Calculated properties

With Boltzmann equation in r²SCAN, with Cd's mass set to 65.4, we obtain for half-Heusler LiCdAs (F-43m) (temperature: 300, grain: 50, mass of: Cd, mass: 65.4) a mean LTC at 300 K and 50 nm grain size from BTE calculations with the r2SCAN meta-GGA after changing one element's atomic mass of 2.67 W/m-K.